Calculations on Sr5Si2Sb in I4/mcm with r2SCAN yield a magnetic moment of 0.00 μB/atom.
Calculations on La4AuGa in P21/m with r2SCAN yield a field gradient Vzz (Au) of 28.5 ×10²¹ V/m², a field gradient's asymmetry (Au) of 0.18, a quadrupole coupling size (Au) of 377 MHz and a highest NQR line (Au) of 190 MHz.
Calculations on holes in ordered Ba0.5Sr1.5Si in Pmc2_1 with HSE06 + spin-orbit coupling yield a highest power factor over relaxation time (with a coefficient of at least 100 microvolt per K, 600 K) of 13 ×10¹⁰ W/(m K² s).
With r2SCAN with HSE06 band edges, we obtain for V on Zr's site in BaZrO3 in R-3c a zero phonon line (hole capture at charge 0) of 2.56 eV, a relaxation energy (hole capture at charge 0) of 0.94 eV, a mean phonon energy (hole capture at charge 0) of 70 meV, a lower bound on the Huang Rhys factor (hole capture at charge 0) of 13.5, a classical barrier to nonradiative capture (hole capture at charge 0) of 0.70 eV and an emission peak if radiative (hole capture at charge 0) of 1.62 eV.
Calculations on C2H6KN4O4P in Fdd2 with r2SCAN+rVV10 yield a rms displacement along one axis at 298 K (K) of 0.149 Å, a rms displacement along one axis at 298 K (C) of 0.116 Å, a rms displacement along one axis at 298 K (P) of 0.111 Å, a rms displacement along one axis at 298 K (O) of 0.138 Å, a rms displacement along one axis at 298 K (N) of 0.136 Å and a rms displacement along one axis at 298 K (H) of 0.178 Å.
With r2SCAN with HSE06 band edges, we obtain for Al on Sn's site in Ca2PtSnO6 in P21/c (in the growth that favours it most) (remark: further charges may be stable) a formation energy with Fermi level at valence band top (charge 0) of 1.51 eV.
With r2SCAN + spin-orbit coupling, we obtain for yttrium manganese zinc carbide (Y2MnZnC) in P4/mmm an orbital moments (spins along c, Mn) of 0.006 μB and an orbital moments (spins along a, Mn) of 0.004 μB.
Calculations on the V-Rh-Pt compound V2Rh3Pt4 in C2/m with r2SCAN + spin-orbit coupling yield a magnetic anisotropy constant of 1.30 MJ/m³ and a magnetic anisotropy energy of 0.52 meV per magnetic atom.